| crystal | symmetry | case | method | result |
|---|---|---|---|---|
| Cd3S2Te | P6_3mc | In_Cd (next to 1 S and 3 Te), substituted fraction x = 1/18 | PBEsol | theoretical energy gap between occupied and unoccupied states 0.000 eV |
| Sn2Te2Se | - | nanosheet | r2SCAN+rVV10 | theoretical energy gap between occupied and unoccupied states 0.000 eV |
| ordered GaSe0.75S0.25 | Pmn2_1 | V_Ga[0] (site 4 of 4), calculated in a cell of 32 atoms | LDA | theoretical energy gap between occupied and unoccupied states 0.000 eV |
| LuBiO4 | C2/c | N substituting for O (3-fold site), 1 in 16 | HSE06 | theoretical energy gap between occupied and unoccupied states 1.713 eV; total spin moment per cell 1 Bohr magnetons; largest local spin magnetic moment μ_spin 0.768 Bohr magnetons |
| ordered PbS0.5Se0.5 | Pm | V_S[0] (site 2 of 3), calculated in a cell of 24 atoms | PBEsol | theoretical energy gap between occupied and unoccupied states 0.000 eV |
| stannite-type silver zinc tin sulfide | - | P_Sn, substituted fraction x = 1/4 | PBEsol | theoretical energy gap between occupied and unoccupied states 0.000 eV |
| Ag2CdSnTe4 | I-42m | Sb substituting for Te, 1 in 16 | HSE06 | theoretical energy gap between occupied and unoccupied states 0.000 eV |
| ordered Ga0.5Al0.5As0.875Sb0.125 | Cm | V_Ga[0] (site 2 of 4), calculated in a cell of 32 atoms | PBEsol | theoretical energy gap between occupied and unoccupied states 0.000 eV |